First-principles data

Within DFT (PBEsol), LaGaSe2 (lanthanum gallium selenide) in No. 31 (remark: without LO-TO splitting) is found to have a top zone-centre optical mode of 226 1/cm. Within PET-OMAD-S (machine-learned potential), intermetallic TiIrRhCu in No. 47 is found to have a bulk modulus of 223 GPa. Within r2SCAN+rVV10+SOC, Pb3ZnSTe3 in Amm2 is found to have a V/N of 31.6 Å3/atom. Within TPSS, intermetallic WNi3Ga2 in No. 123 is found to have a density of states within about 0.2 eV of the Fermi energy of 0.607 states/eV per atom. Sr2AlBiO6 (strontium aluminum bismuth oxide) in No. 87 was studied in r2SCAN meta-GGA, where its formation energy from the elements equals -2.52 eV/atom. Within PBEsol+SOC, ordered ScTe0.5Se0.5 in No. 160 (remark: doubtful: it includes the strain energy of another functional's geometry) is found to have a formation energy from the elements of -1.45 eV/atom. intermetallic W2IrNi in No. 25 ([100] axis strained uniaxially by +3%) was studied in HSE12s (remark: doubtful), where its strain energy equals 17.07 meV atom⁻¹. Within r2SCAN meta-GGA, LaSi4Ge in No. 8 is found to have a V/N of 19.2 Å3/atom.